First-principles data

1. Cd6ZnS3Te4 (R3m, No. 160): PET-MAD-S 1.6 (machine-learned potential) volume 29.8 Å³/atom
2. LiRuPb2O6 (R3, No. 146): PBEsol (remark: doubtful) volume 12.2 Å³/atom